compound, symmetry, case, functional, remark, lattice thermal conductivity κL at 200 K [W m-1 K-1], lattice thermal conductivity κL at 400 K [W m-1 K-1], lattice thermal conductivity κL at 600 K [W m-1 K-1]
zinc-blende GaAs, F-43m, "interstitial H, charge -1, no free-carrier scattering, 1e20 defects/cm³", PBEsol (partly with r2SCAN force constants) + T-matrix and Boltzmann transport, "the same calculation in r2SCAN missed its lab check on dopants that give free carriers; the defect's scattering is probably a little low; from a small supercell, whose images affect the defect strongly", 27.9, 15.7, 10.9